Simulation summary

1. Si(100)-2×1:H, with a single H on every dimer atom, reaction Mo(MeCp)(CO)2(NO) → Mo(CO)2(NO)* + MeCp* (opening one of the surface's Si-Si bonds; Mo(MeCp)(CO)2(NO) = dicarbonyl(methylcyclopentadienyl)(nitrosyl)molybdenum), 1.18 nm² cell, gas at 10 Pa: transition-state theory on ωB97M-V//r²SCAN+rVV10 (remark: r2SCAN+rVV10 missed its lab check on sticking probabilities; a lower path may exist; with estimated vibrations) log10 of the rate constant of the reaction from the adsorbed state in s⁻¹ (250 °C) -17.8
2. MoO<sub>2</sub>Br<sub>2</sub> + B → MoO<sub>2</sub>Br + BBr reaction with all species adsorbed on Mo(321): r²SCAN+rVV10//rev-vdW-DF2 (remark: the same calculation in rev-vdW-DF2 missed its lab check; the saddle has no imaginary mode on a rigid slab; close to its periodic image, so may depend on the cell's size; the barrier may be too low, as DFT didn't follow the whole path) activation barrier from the separately adsorbed reactants 1.61 eV
3. pristine copper (111) substrate, surface Cu atom (bonded to 9 Cu, and to N of the adsorbate; 0.2 Å above the adsorbate-free surface's top heavy atom; one of 2 alike) beside the adsorbed product of the step aniline → NHPh* + H* (aniline dissociates at a bond to H), coverage 1.14 per nm²: r²SCAN+rVV10 (remark: the product may have lower forms) shortest bond length Cu-Cu 2.50 Å, longest bond length Cu-Cu 2.64 Å, bond length Cu-N (to the adsorbate) 2.00 Å
4. zinc telluride, chlorine at the tellurium position: r²SCAN+rVV10 Bader charge of the Cl atom (defect charge +1) -0.67 e, Bader charge of the Cl atom (defect charge -1) -0.69 e
5. vacant O site near the boundary between non-crystalline SiO<sub>2</sub> and non-crystalline InGaZnO<sub>4</sub> (model 2), 1.8 Å into the amorphous SiO2 from interface 1, total charge 0, reaction: Si-Si + HF → Si-F + H-Si: HSE06 hybrid DFT (remark: one path at one site in one model; may include a change elsewhere in the stack; not checked against measurements) energy of the transition state relative to the neutral site alone and HF in the gas 0.93 eV, energy of the final state relative to the neutral site alone and HF in the gas -2.86 eV
6. hydrogenated amorphous silicon carbide (SiC:H) with 42% H (modelled as Si40C44H60), reaction Si-H + NH3 → Si-NH2 + H2 of one molecule with one Si-H bond, lowest found in a search over such bonds: r²SCAN on r²SCAN+rVV10 geometries (remark: the same calculation in r2SCAN+rVV10 missed its lab check on reaction energies; the glass is a bond-switching model) reaction energy (from the free gas and the empty glass, with the by-product removed to the gas, negative if favourable) -0.30 eV
7. F on O's site in amorphous In-Ga oxide (In:Ga = 2:1), at an O site originally bonded to Ga at 1.90 Å, In at 2.14 Å, In at 2.20 Å, In at 2.43 Å, Fermi level at the conduction band minimum, against ½F2 and ½O2: r2SCAN meta-GGA (remark: a learned potential made the glass; not checked against measurements; one site in one model) formation energy (charge +1) -1.43 eV
8. CF<sub>3</sub>(ads) on Rh(211): r²SCAN+rVV10//rev-vdW-DF2 (remark: the same calculation in rev-vdW-DF2 missed its lab check; the slab's lower magnetic state isn't used) formation energy (against HF(g), CH4(g) and H2(g)) 1.88 eV
9. otherwise clean (110)-oriented GaAs surface, reaction C2H5* → H* + C2H4(g) (β-hydride elimination; the group's β H atom goes to a surface As atom that is bonded to its site) at two bonded surface atoms (Ga-C2H5 and bare As), 1.35 nm² cell: transition-state theory on r²SCAN+rVV10 (remark: not checked against measurements) log10 of the rate constant of crossing the barrier in s⁻¹ (400 °C) 2.7, log10 of the rate constant of crossing the barrier in s⁻¹ (550 °C) 4.5, log10 of the rate constant of crossing the barrier in s⁻¹ (700 °C) 5.8
10. isolated slab with 6 metal-atom layers built from bulk antipolar Pbca ZrO<sub>2</sub> in the (100) orientation, indexed on a 10.1 × 5.3 × 5.1 Å cell, with 2 HCl taken up on each face per 27 Å² cell: r²SCAN+rVV10 (remark: not checked against measurements; sensitive to the arrangement of H; the k-mesh can miss a band edge) ionisation energy (mean of both faces) 8.09 eV, electron affinity (mean of both faces) 4.42 eV, calculated band gap (counting any surface states) 3.67 eV
11. atomic C adlayer on Ru(0001), 1.02 nm² cell: RPBE//rev-vdW-DF2 mean formation energy per adsorbate (13.8 per nm², against CH4(g) and H2(g)) 2.79 eV, mean formation energy per adsorbate (15.7 per nm², against CH4(g) and H2(g)) 3.03 eV
12. silicon-rich hydrogenated amorphous silicon nitride (SiN:H) with 13% H (modelled as Si52N56H16), reaction Si-H + HF → Si-F + H2 of one molecule with one Si-H bond, at one 1.49 Å bond picked for a low product, with the attacked Si bonded to 1 H and 3 N, and the leaving H to 1 Si: r²SCAN on r²SCAN+rVV10 geometries (remark: barely checked against measurements; the glass is a bond-switching model; probably about 0.2 eV too low, to judge by coupled cluster on molecules) transition-state energy (relative to the free gas and the empty glass) 1.20 eV, activation barrier (from the molecule's lowest state beside the bond) 1.26 eV
13. neutral aqueous hydrolysis of In(OH)<sub>2</sub>(H<sub>2</sub>O)–PH<sub>2</sub> (a cluster mimicking InP) at the In–P bond, 3 further explicit waters, in pure water, hydrolysis: LC-ωPBE-D3(BJ)/SMD//B3LYP-D4 (remark: this method missed its lab check; includes the metal's uptake of water; the metal may hold too few waters) Gibbs energy of the reactant complex relative to the separated reactants (25 °C) 3.6 kJ/mol, Gibbs energy of the first transition state relative to the separated reactants (H transfer, 25 °C) 71.3 kJ/mol, Gibbs energy of the intermediate relative to the separated reactants (with the bond whole and no new group other than water on the metal, 25 °C) 23.5 kJ/mol, Gibbs energy of the product complex relative to the separated reactants (25 °C) 23.9 kJ/mol
14. polar orthorhombic (Pca21) ZrO2 with Ce on 6.25% of the cation sites, with the dopants filling adjacent cation planes in turn, normal to the polar phase's c axis, stress-free, Zr30Ce2O64 cell, uniform polarization reversal with the polar and spacer layers swapping roles: DFT (PBEsol) (remark: not checked against measurements) switching barrier 28.3 meV per formula unit, energy of the reversed state relative to the start, with the dopants left in place -0.7 meV per formula unit, spontaneous polarization (half the charge switched along c) 51.3 μC/cm²
15. gas-phase dissociation BMe2Br → BMe2 + Br: r²SCAN-D4//ωB97X-D3(BJ) (remark: not checked against measurements) bond dissociation energy at 0 K 4.47 eV
16. H/Ge(100)-(2×1) at 1 ML coverage (one H on each dimerized Ge), band of the rock of CH3 bonded to N (the 3rd highest in wavenumber of 3 such; 6 modes per cell) at the reacting site after the step Ge-H* + Hf(NMe2)4 → Ge-Hf(NMe2)3* + HNMe2, 1.3 nm² cell: r²SCAN+rVV10 (remark: the product may have lower forms) harmonic wavenumber (intensity-weighted mean) 1082 cm-1, harmonic wavenumber with D in place of H 832 cm-1
17. tungsten (space group #229), in shear on (110) along [1-11], other stresses relaxed: r2SCAN meta-GGA volume change (at 1.4% shear strain) 0.0 %, volume change (at 3.5% shear strain) 0.0 %, volume change (at 7% shear strain) 0.2 %, volume change (at 10.5% shear strain) 0.5 %, volume change (at 14% shear strain) 0.8 %, volume change (at 17.5% shear strain) 1.2 %
18. gas-phase reaction H2O + Si(OCH3)(OSiH3)3 → Si(OH)(OSiH3)3 + CH3OH, second reactant: a molecular model of a methoxy group; surface modeled: silica: ωB97M-V//ωB97X-D3(BJ) Eckart tunneling factor at the highest transition state (100 °C) 1, Eckart tunneling factor at the highest transition state (200 °C) 1, Eckart tunneling factor at the highest transition state (300 °C) 1, Eckart tunneling factor at the highest transition state (400 °C) 1
19. Ga<sub>2</sub>O<sub>3</sub> in the amorphous state, O atom (bonded to 3 Ga; to 4 Ga without the defect; 3.83 Å from the defect) at an O vacancy holding one H (charge +1; as H on metal; the missing O was bonded to 3 Ga; nearest metals Ga at 1.7 Å, Ga at 1.9 Å, Ga at 2.1 Å, Ga at 3.3 Å and Ga at 3.4 Å): LAK on r²SCAN geometries (remark: such values missed their lab check; a learned potential made the glass) quadrupole coupling C_Q of ¹⁷O 3.15 MHz
20. the gas-phase reaction LuBr3 → LuBr2 + Br: a collision-limit estimate on PBE0-D3(BJ) (remark: not checked against measurements) log10 of an upper bound on the high-pressure rate constant in s⁻¹ (200 °C) -31.0, log10 of an upper bound on the high-pressure rate constant in s⁻¹ (300 °C) -22.6, log10 of an upper bound on the high-pressure rate constant in s⁻¹ (400 °C) -16.7
21. F-43m SiGe host with gallium incorporated at 3.7% of the silicon lattice positions (8.7×10²⁰ cm⁻³), ordered alloy, periodic array of neutral dopants, at the undoped r2SCAN lattice, no spin-orbit coupling: TASK on r²SCAN geometries (remark: not checked against measurements) Fermi level below the valence band edge (undoped host with as many holes in jellium) 0.364 eV
22. zinc oxide, nitrogen at the oxygen position, charge 0, Cs but nearly C3v symmetry, atom: the defect's N, with 4 Zn as neighbours: r2SCAN meta-GGA on-site force constant (stiffest axis, with all other atoms held) 13.9 eV/Å², on-site force constant (middle axis, with all other atoms held) 12.9 eV/Å², on-site force constant (softest axis, with all other atoms held) 11.2 eV/Å²
23. Sb/β-antimonene (adatom on a free-standing monolayer): r²SCAN+rVV10 + spin-orbit coupling (remark: such values missed their lab check) transition level above valence band (+1/0) -0.55 eV, transition level below conduction band (+1/0) 1.78 eV, transition level relative to the vacuum level (+1/0) -5.35 eV, transition level above valence band (0/-1) 0.90 eV, transition level below conduction band (0/-1) 0.33 eV, transition level relative to the vacuum level (0/-1) -3.90 eV
24. Al3Zr (space group I4/mmm), Zr vacancy, D023 structure: r²SCAN + dilute-defect thermodynamics with r²SCAN vibrations (remark: this method missed its lab check on diffusion in compounds) log10 of the equilibrium concentration per lattice site at 400 °C (stoichiometric crystal) -11.8, log10 of the equilibrium concentration per lattice site at 400 °C (0.2 at.% excess Al) -3.1, log10 of the equilibrium concentration per lattice site at 400 °C (0.2 at.% excess Zr) -18.8